When the reaction O-H* + Ru(tmm)(CO)3 → O-Ru(CO)3(tmm·H)* (Ru(tmm)(CO)3 = tricarbonyl(trimethylenemethane)ruthenium) at a full inhibitor layer of butylphosphonic acid (bound by BuPO3H2 + OH* → PC4H10O3* + H2O; 5.4 per nm²) on amorphous Al2O3 with 7.2 OH/nm² (surface cell area 1.11 nm², p = 10 Pa) is calculated with transition-state theory on r2SCAN+rVV10 (remark: not checked against measurements; a structure isn't fully relaxed; from a constrained structure, not a true saddle; one patch of a glass that a learned potential made; the reference layer relaxed to a lower form; the slab has a lower form; with estimated vibrations), the log10 of the prefactor of the reaction from the adsorbed state in s⁻¹ (250 °C) is 12.0 and the log10 of the rate constant of the reaction from the adsorbed state in s⁻¹ (250 °C) is -118.1.

When the reaction [C6H5S]* + MoO2Cl2 → Cl* + [C6H5S]MoO2Cl at a full inhibitor layer of benzenethiol (bound by PhSH + NH2* → C6H5S* + NH3; 3.4 per nm²), less one molecule per cell, on a-Si3N4 surface bearing 4.3 NH2 groups and 4.3 NH groups per nm² (surface cell area 1.16 nm², p = 10 Pa) is calculated with transition-state theory on r2SCAN+rVV10 (remark: not checked against measurements; its edge-sharing tetrahedra may be unusually reactive; one patch of a glass that a learned potential made; the slab has a lower form; with estimated vibrations), the log10 of the prefactor of the reaction from the adsorbed state in s⁻¹ (400 °C) is 13.2 and the log10 of the rate constant of the reaction from the adsorbed state in s⁻¹ (400 °C) is -3.2.

When the reaction Hf(NMe2)4 → Hf(NMe2)3* + NMe2* (Hf(NMe2)4 = tetrakis(dimethylamido)hafnium) at a full inhibitor layer of acetylacetone (enol) (bound by Hacac → C5H7O2* + ½ H2; 2.5 per nm²), less one molecule per cell, on bare Ru(0001) (1.57 nm² cell, gas at 10 Pa) is calculated with transition-state theory on r2SCAN+rVV10 (remark: not checked against measurements; from a constrained structure, not a true saddle; the inhibitors move aside, over an unknown barrier; with estimated vibrations), the log10 of the prefactor of the reaction from the adsorbed state in s⁻¹ (250 °C) is 8.6 and the log10 of the rate constant of the reaction from the adsorbed state in s⁻¹ (250 °C) is -5.4.

We ran transition-state theory on r2SCAN+rVV10 on the reaction [C6H5N]H* + MoO2Cl2 → [C6H5N]MoO2Cl* + HCl at a full inhibitor layer of aniline (bound by aniline + OH* → C6H6N* + H2O; 3.4 per nm²) on amorphous SiO2 with 4.1 OH/nm² (surface cell area 1.45 nm², p = 10 Pa) (remark: not checked against measurements; one patch of a glass that a learned potential made; the slab has a lower form; with estimated vibrations) and found that its log10 of the prefactor of the reaction from the adsorbed state in s⁻¹ (400 °C) is 12.4 and its log10 of the rate constant of the reaction from the adsorbed state in s⁻¹ (400 °C) is -0.2.